Ca3Al3Si2TaO14 (space group P321), neutral Ca vacancy, 46-atom simulation cell
functional: AM05
net spin magnetisation per cell: 1.996 μB
largest local spin magnetic moment μ_spin: 0.365 μB

ZrSSe (space group P2/m)
functional: HISS
computed direct band gap: 1.718 eV
directionally averaged hole effective mass (harmonic mean): 0.319 m0

RbK4CuSb2 (11-20) (space group R-3m), 11.8 Å thick layer
functional: SCAN+rVV10
remark: doubtful: it includes the strain energy of another functional's geometry
surface formation energy: 0.38 J/m^2

Mg2HfIn (space group P4/mmm), Nb substituting for Hf, 1 in 8
functional: BEEF-vdW
substitution energy: 0.45 eV